## hexagonal Ni6MgGe6(10-11) surface (P6/mmm), 7.6 Å film
HSE06 results
remark: doubtful: it includes the strain energy of another functional's geometry
surface energy γ: 1.2 J/m^2

## tetragonal Pd4Si(101) surface (P4/nbm), 9.1 Å film
r2SCAN results
computed band-gap energy: 0.0 eV

## tetragonal BiSn2Ga2 (I4/mmm)
PET-OMat-S (machine-learned potential) results
remark: without LO-TO splitting
highest phonon wavenumber at q = 0 (without LO–TO splitting): 138 1/cm

## trigonal GaCo3Ti2(10-10) surface (P-3m1), 7.1 Å film
r2SCAN results
remark: doubtful
vacuum work function: 4.1 eV

## BaCaAs2 (P-6m2)
HSE06 results
incompressibility: 42 GPa

## monoclinic Fe2Sr2LiN3 (C2/c), neutral point defect V_{N} (6-fold site), 32-atom cell
HSE06 results
total spin magnetic moment of the cell: 0.999 Bohr magnetons
highest spin moment of any atom: 2.995 Bohr magnetons

## orthorhombic Ge2N2O (Cmc2_1), point defect Re_{Ge}, 12.5% Re
GW (G₀W₀@r²SCAN) results
computed largest gap near EF: 2.223 eV
computed energy separation between the highest filled and lowest empty states: 1.854 eV

## tetragonal SnLaMg2Ge (I4mm)
PBEsol results
unit cell dimension a: 4.412 Å
lattice constant c: 12.30 Å
crystallographic density Dx: 5.254 g/cm^3
nearest-neighbor distance averaged over all atoms: 2.846 Å
separation of the closest pair of atoms: 2.686 Å

## monoclinic SnAuPt4 (P2_1/m), point defect Al_{Pt} (next to 1 Au, 10 Pt and 1 Sn), 1 in 16
PBEsol results
D(E) averaged from about 0.4 eV below to about 0.4 eV above EF: 0.470 states/eV per atom

## rhombohedral Al2InBAs4(11-20) surface (R3m), 3.9 Å film
HSE12 results
computed Eg (direct): 2.591 eV

## rhombohedral Cu2Ag5(11-20) surface (R-3m), 7.0 Å film
AM05 results
vacuum work function: 4.1 eV

## tetragonal Ni2CoV2Si4(100) surface (I4mm), 3.8 Å film
r2SCAN results
D(E) averaged from about 0.2 eV below to about 0.2 eV above EF: 0.647 states/eV per atom

## monoclinic ZnHgMgTe3 (Cm), point defect Bi_{Hg}, 1 in 6
vdW-DF2 results
remark: doubtful: it includes the strain energy of another functional's geometry
energy of substitution: 0.8 eV

## Sc2Se3, Y substituting for Sc in a sheet, 1 in 14
HISS results
ionization energy: 7.5 eV

## Sc6In2N (Fm-3m), neutral N vacancy, 36-atom cell
r2SCAN results
D(E) averaged from about 0.4 eV below to about 0.4 eV above EF: 0.965 states/eV per atom

## LaTaN2O (P21/m), (010) surface, 3.9 Å film
HSE06 results
surface energy γ: 0.9 J/m^2

## cubic AlTi3C (Pm-3m)
r2SCAN results
D(E) averaged from about 0.4 eV below to about 0.4 eV above EF: 0.648 states/eV per atom

## tetragonal Ru2W(001) surface (I4_1/amd), 5.9 Å film
r²SCAN+rVV10 results
vacuum work function: 5.0 eV

## rhombohedral OsLi4H6 (R-3c), point defect Rh_{Os}, 1 in 4
r2SCAN results
remark: doubtful
total spin magnetic moment of the cell: 0.407 Bohr magnetons
highest spin moment of any atom: 0.122 Bohr magnetons

## rhombohedral Cr2C(11-20) surface (R-3m), 5.5 Å film
r2SCAN results
vacuum work function: 4.0 eV

## B19′ PdTi(010) surface, 6.8 Å film
HSE06 results
vacuum work function: 4.0 eV

## orthorhombic Ti4MgN5(010) surface (Immm), 4.2 Å film
HSE06 results
remark: doubtful: it includes the strain energy of another functional's geometry
surface energy γ: 1.3 J/m^2

## rhombohedral LuLaO3(10-11) surface (R-3), 9.6 Å film
r2SCAN results
surface energy γ: 1.3 J/m^2

## Nb2CuZn3 (P63/mmc), Al substituting for Zn, 1 in 18
r2SCAN results
unit cell dimension a: 5.034 Å
lattice constant c: 7.908 Å
⟨dNN⟩ (dopant site, 12-fold coordination): 2.703 Å
relative change in mean atomic volume: 0.178 %

## tetragonal Sn2InSe4 (I-42d)
r2SCAN results
formation enthalpy: -0.5 eV/atom

## TiO (Pm), N substituting for O (site 1 of 9), 1 in 18
LDA results
D(E) averaged from about 0.4 eV below to about 0.4 eV above EF: 0.206 states/eV per atom

## tetragonal Zn4Ag4Au(110) surface (I4/mmm), 18.6 Å film
r2SCAN results
vacuum work function: 4.4 eV

## LaCa4Se5, (001) surface slab, about 15 Å thick ({100} on the underlying cubic axes), with Sr for the outermost Ca
HSEsol+SOC results
computed band-gap energy: 0.0 eV

## In2GeSTe2 (I4mm), (110) surface, 11.8 Å film
r2SCAN results
nearest-neighbor distance averaged over all atoms: 2.692 Å
geometric slab thickness excluding atomic radii: 10.11 Å
separation of the closest pair of atoms: 2.362 Å

## antifluorite Mg2Ge(111) surface, 3.7 Å film
r2SCAN results
CBM depth below vacuum: 2.5 eV

## tetragonal CuNi2Ti (P4/mmm)
MACE-MPA-0 (machine-learned potential) results
formation enthalpy: -0.3 eV/atom

## monoclinic ordered In0.2Ga0.8N (Cm), neutral point defect V_{Ga} (site 3 of 4), 30-atom cell, from the pure elements
r²SCAN+D3(BJ) results
defect formation energy: 7.6 eV